Calculated properties

We ran r2SCAN ΔSCF on r2SCAN+rVV10 geometries on a surface O atom (bonded to Si, and to Hf of the adsorbate; 0.3 Å below the adsorbate-free surface's top heavy atom) beside the adsorbed product of the step O-Hf(NEtMe)3* + iPrOH → O-Hf(NEtMe)2(OiPr)* + HNEtMe (earlier: Hf(NEtMe)4 binds at O-H and loses NEtMe as HNEtMe) on hydroxylated α-cristobalite SiO2(101) (single silanols, 4.9 OH/nm²) (adsorption density 0.61 nm⁻²) (remark: its lab check passed, but had no case like this; the product may have lower forms) and found that its O 1s XPS peak position on a binding-energy scale zeroed at the adsorbate-free surface's vacuum level and calibrated with one measured line is 536.37 eV, its O 1s CLS relative to the substrate component is -1.60 eV, its O 1s XPS shift due to initial-state effects, measured from the substrate's own peak is -0.93 eV and its relaxation contribution to the O 1s chemical shift with respect to the substrate peak is -0.67 eV.
When a Ga atom (bonded to 4 O at 1.83 to 1.93 Å) in amorphous InGaZnO4 of low density (4.75 g/cm³) (defect-free, quenched sample 6) is calculated with r2SCAN (remark: such values missed their lab check; a learned potential made the glass), the nuclear quadrupole coupling constant C_Q of ⁷¹Ga is 23.1 MHz and the quadrupolar asymmetry parameter η_Q is 0.69.